Computed values

Crystal	System	Functional	Remark	F 1s BE (vs. E_vac of the adsorbate-free surface, one-point calibration to experiment) [eV]
surface-hydroxylated m-HfO2(-111) (2.3 OH_t and 2.3 OH_br per nm²)	F atom (bonded to C; one of 2 alike) of intact adsorbed CHF3, coverage 0.76 × 10¹⁴ cm⁻²	PBEsol ΔSCF on r2SCAN+rVV10 geometries	its lab check passed, but had no case like this	693.65
Al2O3(0001) (α phase, clean surface)	F atom (bonded to Al of the surface; 2.3 Å above the adsorbate-free surface's top heavy atom) of reacted WF6 (split into F4W (on Al and O) and 2 × F (on Al)), coverage 0.73 × 10¹⁴ cm⁻²	HSE06 ΔSCF on r2SCAN+rVV10 geometries	its lab check passed, but had no case like this; other products may be lower	689.26
hydroxylated (0001) slab of wurtzite ZnO (bridging OH: 5.6 nm⁻²)	F atom (in F5W; bonded to W; one of 4 alike) of the adsorbed product of the step O-H* + WF6 → O-WF5* + HF, coverage 0.92 × 10¹⁴ cm⁻²	HSE06 ΔSCF on r2SCAN+rVV10 geometries	its lab check passed, but had no case like this; the slab has an unscreened polarization field; the slab's own field lowers the top's lines by roughly 0.2 eV against the substrate's; the product may have lower forms; less sure, as electrons probably drifted into a level that the hole pulls down	687.32
bare Si(100) in the p(2×2) buckled-dimer reconstruction	F atom (bonded to Si of the surface; one of 3 alike) of reacted ClF3 (split into Cl (on Si) and 3 × F (on Si)), coverage 0.85 × 10¹⁴ cm⁻²	r2SCAN ΔSCF on r2SCAN+rVV10 geometries	other products may be lower	690.52